Simulation summary

Calculations on a fluorine–lanthanum defect pair (F_O–La_Zr) in tetragonal ZrSiO4 (I41/amd) with HSE06 hybrid DFT yield a binding energy (isolated defects minus complex) for (F_O-La_Zr)^+1 formed from F_O^+1 + La_Zr^0 of 0.35 eV and a binding energy (isolated defects minus complex) for (F_O-La_Zr)^0 formed from F_O^+1 + La_Zr^-1 of 0.59 eV.

With HSE06 hybrid DFT, we obtain for a magnesium–strontium defect pair (Mg_Hf–Sr_Hf) in monoclinic HfO2 (P21/c) (remark: the host may rearrange around Mg_Hf–Sr_Hf(0); the host may rearrange around Sr_Hf(0)) a binding energy (isolated defects minus complex) for (Mg_Hf-Sr_Hf)^0 formed from Mg_Hf^0 + Sr_Hf^0 of 1.31 eV.

Calculations on a tantalum–vacancy defect pair (Ta_Sn–V_Sn) in tetragonal rutile SnO2 with HSE06 hybrid DFT (remark: Ta_Sn–v_Sn(+1) can rearrange into a lower defect; the host may rearrange around Ta_Sn–v_Sn(+1); Ta_Sn–v_Sn can rearrange into a lower defect; v_Sn(0) can rearrange into a lower defect; the host may rearrange around v_Sn(0); v_Sn can rearrange into a lower defect) yield a binding energy (isolated defects minus complex) for (Ta_Sn-V_Sn)^+1 formed from Ta_Sn^+1 + V_Sn^0 of 1.49 eV.

Calculations on a hafnium–hydrogen defect pair (Hf_Ge–H_i) in hexagonal GeO2 with PBE0 (remark: the host may rearrange around Hf_Ge–H_i(-1); the host may rearrange around H_i(-1)) yield a binding energy (isolated defects minus complex) for (Hf_Ge-H_i)^-1 formed from Hf_Ge^0 + H_i^-1 of 0.60 eV.

With r2SCAN meta-GGA, we obtain for a calcium–gallium defect pair (Ca_Zr–Ga_Zr) in baddeleyite (ZrO2) a binding energy (isolated defects minus complex) for (Ca_Zr-Ga_Zr)^-3 formed from Ca_Zr^-2 + Ga_Zr^-1 of -0.07 eV.

With HSE06 hybrid DFT, we obtain for a fluorine–zirconium defect pair (F_O–Zr_La) in hexagonal La2O3 (P-3m1) (remark: a level of Zr_La(0) may be missing) a binding energy (isolated defects minus complex) for (F_O-Zr_La)^+1 formed from F_O^+1 + Zr_La^0 of 0.21 eV.

Calculations on La on Zr's site next to Sr on Hf's site in HfZrO4 (Pc) (an ordered alloy) with PBE0 (remark: the host may rearrange around La_Zr–Sr_Hf(+1); the host may rearrange around Sr_Hf(+1)) yield a binding energy (isolated defects minus complex) for (La_Zr-Sr_Hf)^+1 formed from La_Zr^0 + Sr_Hf^+1 of 0.30 eV.

With PBE0, we obtain for a carbon–carbon defect pair (C_Si–C_Si) in alpha-quartz SiO2 (P3221) a binding energy (isolated defects minus complex) for (C_Si-C_Si)^+1 formed from C_Si^0 + C_Si^+1 of 1.13 eV.

Calculations on a nitrogen–vacancy defect pair (N_O–V_O) in monoclinic ZnGaInO4 (P2/m) (atomically ordered alloy) with PBE0 yield a binding energy (isolated defects minus complex) for (N_O-V_O)^+2 formed from N_O^0 + V_O^+2 of -0.05 eV, a binding energy (isolated defects minus complex) for (N_O-V_O)^+1 formed from N_O^-1 + V_O^+2 of 1.05 eV and a binding energy (isolated defects minus complex) for (N_O-V_O)^-1 formed from N_O^-1 + V_O^0 of 0.36 eV.

With r2SCAN meta-GGA, we obtain for a hydrogen–hydrogen defect pair (H_i–H_i) in diamond cubic Si a binding energy (isolated defects minus complex) for (H_i-H_i)^0 formed from H_i^-1 + H_i^+1 of 1.89 eV.

Calculations on a fluorine–hydrogen defect pair (F_O–H_i) in monoclinic Ga2O3 with r2SCAN meta-GGA yield a binding energy (isolated defects minus complex) for (F_O-H_i)^+2 formed from F_O^+1 + H_i^+1 of -0.34 eV.

Calculations on a magnesium–silicon defect pair (Mg_Sc–Si_Sc) in bixbyite Sc2O3 with HSE06 hybrid DFT yield a binding energy (isolated defects minus complex) for (Mg_Sc-Si_Sc)^+1 formed from Mg_Sc^0 + Si_Sc^+1 of 0.61 eV, a binding energy (isolated defects minus complex) for (Mg_Sc-Si_Sc)^0 formed from Mg_Sc^-1 + Si_Sc^+1 of 0.27 eV and a binding energy (isolated defects minus complex) for (Mg_Sc-Si_Sc)^-2 formed from Mg_Sc^-1 + Si_Sc^-1 of -0.07 eV.

Calculations on C on Si's site next to Sc on Si's site in 4H-SiC (P63mc) with HSE06 hybrid DFT yield a binding energy (isolated defects minus complex) for EF at the VBM of 0.95 eV, a binding energy (isolated defects minus complex) for EF at midgap of 0.08 eV, a binding energy (isolated defects minus complex) for EF at the CBM of 0.08 eV and a binding energy (isolated defects minus complex) for neutral defects of 0.73 eV.

With HSE06 hybrid DFT, we obtain for a magnesium–magnesium defect pair (Mg_Ti–Mg_Ti) in anatase TiO2 (remark: the host may rearrange around Mg_Ti–Mg_Ti(0); the host may rearrange around Mg_Ti(+2)) a binding energy (isolated defects minus complex) for Fermi level at the host's own trapped hole's level of 0.26 eV.

Calculations on N on O's site next to Si on Hf's site in HfSiO4 (I41/amd) with HSE06 hybrid DFT yield a binding energy (isolated defects minus complex) for (N_O-Si_Hf)^+3 formed from N_O^+3 + Si_Hf^0 of 4.08 eV, a binding energy (isolated defects minus complex) for (N_O-Si_Hf)^+1 formed from N_O^+1 + Si_Hf^0 of 1.85 eV, a binding energy (isolated defects minus complex) for (N_O-Si_Hf)^0 formed from N_O^0 + Si_Hf^0 of 0.78 eV, a binding energy (isolated defects minus complex) for (N_O-Si_Hf)^-1 formed from N_O^-1 + Si_Hf^0 of 0.89 eV, a binding energy (isolated defects minus complex) for (N_O-Si_Hf)^-2 formed from N_O^-1 + Si_Hf^-1 of 0.58 eV and a binding energy (isolated defects minus complex) for (N_O-Si_Hf)^-3 formed from N_O^-1 + Si_Hf^-2 of -0.23 eV.

Calculations on a carbon–fluorine defect pair (C_Al–F_O) in alpha-Al2O3 (R-3c) with r2SCAN meta-GGA (remark: C_Al–F_O can rearrange into a lower defect) yield a binding energy (isolated defects minus complex) for (C_Al-F_O)^+3 formed from C_Al^+2 + F_O^+1 of 0.19 eV, a binding energy (isolated defects minus complex) for (C_Al-F_O)^+2 formed from C_Al^+1 + F_O^+1 of 0.56 eV, a binding energy (isolated defects minus complex) for (C_Al-F_O)^+1 formed from C_Al^0 + F_O^+1 of 0.91 eV and a binding energy (isolated defects minus complex) for (C_Al-F_O)^0 formed from C_Al^-1 + F_O^+1 of 1.24 eV.

Calculations on a carbon–silicon defect pair (C_As–Si_As) in cubic GaAs with HSE06 hybrid DFT yield a binding energy (isolated defects minus complex) for EF at the VBM of -0.28 eV, a binding energy (isolated defects minus complex) for EF at midgap of -0.28 eV, a binding energy (isolated defects minus complex) for EF at the CBM of -0.28 eV and a binding energy (isolated defects minus complex) for neutral defects of -0.28 eV.

With HSE06 hybrid DFT, we obtain for Al on Ga's site next to interstitial Be in wurtzite GaN (P63mc) a binding energy (isolated defects minus complex) for (Al_Ga-Be_i)^+2 formed from Al_Ga^0 + Be_i^+2 of 0.01 eV.

Calculations on a phosphorus–vacancy defect pair (P_In–V_In) in cubic InP (F-43m) with r2SCAN meta-GGA (remark: P_In–v_In(+1) can rearrange into a lower defect; P_In–v_In can rearrange into a lower defect; v_In can rearrange into a lower defect) yield a binding energy (isolated defects minus complex) for (P_In-V_In)^+1 formed from P_In^+2 + V_In^-1 of 1.05 eV.

With r2SCAN meta-GGA, we obtain for a niobium–hydrogen defect pair (Nb_W–H_i) in 2H-WSe2 a binding energy (isolated defects minus complex) for (Nb_W-H_i)^0 formed from Nb_W^-1 + H_i^+1 of 0.64 eV.

With PBE0, we obtain for a calcium–vacancy defect pair (Ca_Y–V_Y) in cubic Y2O3 (Ia-3) (remark: Ca_Y–v_Y(-4) may not be converged) a binding energy (isolated defects minus complex) for (Ca_Y-V_Y)^-4 formed from Ca_Y^-1 + V_Y^-3 of -0.94 eV.

Calculations on Be on B's site next to Be on B's site in BN (F-43m) with HSE06 hybrid DFT (remark: a level of Be_B–Be_B(0) may be missing) yield a binding energy (isolated defects minus complex) for (Be_B-Be_B)^0 formed from Be_B^-1 + Be_B^-1 + 2 h⁺ of 0.81 eV.

With HSE06 hybrid DFT, we obtain for C on S's site next to interstitial H in 2H-WS2 (P63/mmc) a binding energy (isolated defects minus complex) for (C_S-H_i)^-1 formed from C_S^-1 + H_i^0 of 4.02 eV.

With PBE0, we obtain for a carbon–carbon defect pair (C_N–C_Si) in β-Si3N4 (P63/m) a binding energy (isolated defects minus complex) for (C_N-C_Si)^+2 formed from C_N^+1 + C_Si^+1 of 0.67 eV, a binding energy (isolated defects minus complex) for (C_N-C_Si)^+1 formed from C_N^+1 + C_Si^0 of 0.88 eV, a binding energy (isolated defects minus complex) for (C_N-C_Si)^0 formed from C_N^0 + C_Si^0 of 1.13 eV, a binding energy (isolated defects minus complex) for (C_N-C_Si)^-1 formed from C_N^-1 + C_Si^0 of 0.95 eV and a binding energy (isolated defects minus complex) for (C_N-C_Si)^-3 formed from C_N^-1 + C_Si^-2 of 0.03 eV.